First-principles data

Task: estimate the ωB97X result for Br substituting for O (site 3 of 3) in MgLa2TiO6 (space group P21/c) (1 in 24).
Answer: net spin magnetic moment per cell 1 Bohr magnetons and maximum spin magnetic moment on a single atom 0.638 Bohr magnetons

Q: What does PET-OMat-S (machine-learned potential) give for Fe2CoGe (space group F-43m)?
A: The bulk modulus B is 199 GPa.